Calculated properties

formula, symmetry, case, theory, result
Ag3Mg, P63/mmc, spin-orbit: if heavy, r²SCAN, "phonon-limited resistivity at 300 K along the best direction in r2SCAN, with any correction for spin-orbit coupling 2.75 μΩ cm; ratio of the highest to the lowest resistivity by direction in r2SCAN, with any correction for spin-orbit coupling 1.31; phonon-limited resistivity at 77 K by Ziman's formula in r2SCAN, with any correction for spin-orbit coupling 0.61 μΩ cm; rise of the phonon-limited resistivity with temperature at 300 K in r2SCAN, with any correction for spin-orbit coupling 0.352 % per K; Drude lifetime of the electrons at 300 K 23.0 fs; plasma energy in r2SCAN 8.07 eV"
TiVC2, R-3m, spin-orbit: if heavy, r²SCAN, "phonon-limited resistivity at 300 K along the best direction in r2SCAN, with any correction for spin-orbit coupling 25.00 μΩ cm; ratio of the highest to the lowest resistivity by direction in r2SCAN, with any correction for spin-orbit coupling 1.17; phonon-limited resistivity at 77 K by Ziman's formula in r2SCAN, with any correction for spin-orbit coupling 1.88 μΩ cm; rise of the phonon-limited resistivity with temperature at 300 K 0.464 % per K; Drude lifetime of the electrons at 300 K in r2SCAN, with any correction for spin-orbit coupling 7.5 fs; plasma energy in r2SCAN, with any correction for spin-orbit coupling 4.84 eV"
AlMgB4, P6/mmm, spin-orbit: if heavy, r²SCAN, "phonon-limited resistivity at 300 K along the best direction in r2SCAN, with any correction for spin-orbit coupling 3.29 μΩ cm; ratio of the highest to the lowest resistivity by direction in r2SCAN, with any correction for spin-orbit coupling 1.58; phonon-limited resistivity at 77 K by Ziman's formula 0.09 μΩ cm; rise of the phonon-limited resistivity with temperature at 300 K in r2SCAN, with any correction for spin-orbit coupling 0.636 % per K; Drude lifetime of the electrons at 300 K in r2SCAN, with any correction for spin-orbit coupling 33.1 fs; plasma energy in r2SCAN, with any correction for spin-orbit coupling 6.28 eV"
AgPd2Mg, I4/mmm, spin-orbit: if heavy, r²SCAN, "phonon-limited resistivity at 300 K along the best direction in r2SCAN, with any correction for spin-orbit coupling 2.48 μΩ cm; ratio of the highest to the lowest resistivity by direction in r2SCAN, with any correction for spin-orbit coupling 1.46; phonon-limited resistivity at 77 K by Ziman's formula in r2SCAN, with any correction for spin-orbit coupling 0.56 μΩ cm; rise of the phonon-limited resistivity with temperature at 300 K in r2SCAN, with any correction for spin-orbit coupling 0.356 % per K; Drude lifetime of the electrons at 300 K 36.8 fs; plasma energy in r2SCAN 6.51 eV"
Ti2CH2, P-3m1, spin-orbit: if heavy, r²SCAN, "phonon-limited resistivity at 300 K along the best direction in r2SCAN, with any correction for spin-orbit coupling 8.00 μΩ cm; ratio of the highest to the lowest resistivity by direction in r2SCAN, with any correction for spin-orbit coupling 1.01; phonon-limited resistivity at 77 K by Ziman's formula in r2SCAN, with any correction for spin-orbit coupling 0.35 μΩ cm; rise of the phonon-limited resistivity with temperature at 300 K in r2SCAN, with any correction for spin-orbit coupling 0.515 % per K; Drude lifetime of the electrons at 300 K in r2SCAN, with any correction for spin-orbit coupling 41.8 fs; plasma energy in r2SCAN 3.82 eV"
zirconium sulfocarbide MAX phase, -, spin-orbit: if heavy, r²SCAN, "phonon-limited resistivity at 300 K along the best direction in r2SCAN, with any correction for spin-orbit coupling 13.27 μΩ cm; ratio of the highest to the lowest resistivity by direction in r2SCAN, with any correction for spin-orbit coupling 2.08; phonon-limited resistivity at 77 K by Ziman's formula in r2SCAN, with any correction for spin-orbit coupling 1.31 μΩ cm; rise of the phonon-limited resistivity with temperature at 300 K in r2SCAN, with any correction for spin-orbit coupling 0.435 % per K; Drude lifetime of the electrons at 300 K in r2SCAN, with any correction for spin-orbit coupling 28.6 fs; plasma energy in r2SCAN, with any correction for spin-orbit coupling 3.27 eV"
InRh2Sc, I4/mmm, -, r²SCAN, "phonon-limited resistivity at 300 K along the best direction in r2SCAN, with any correction for spin-orbit coupling 12.46 μΩ cm"
AlFe4Si3, Im-3m, spin-orbit: if heavy, r²SCAN, "phonon-limited resistivity at 300 K along the best direction in r2SCAN, with any correction for spin-orbit coupling 4.14 μΩ cm; ratio of the highest to the lowest resistivity by direction in r2SCAN, with any correction for spin-orbit coupling 1.00; phonon-limited resistivity at 77 K by Ziman's formula in r2SCAN, with any correction for spin-orbit coupling 0.25 μΩ cm; rise of the phonon-limited resistivity with temperature at 300 K in r2SCAN, with any correction for spin-orbit coupling 0.442 % per K; Drude lifetime of the electrons at 300 K in r2SCAN, with any correction for spin-orbit coupling 53.3 fs; plasma energy in r2SCAN, with any correction for spin-orbit coupling 4.71 eV"